Within HSE06, a P atom (bonded to 4 In at 2.55 to 2.56 Å; 8.2 Å into the InP from the interface) in a stack of pseudomorphic In0.5Ga0.5As on InP(001) (remark: one small model of the interface; the alloy is an ordered stand-in) is found to have a ground-state IAO charge of P of -0.32 e.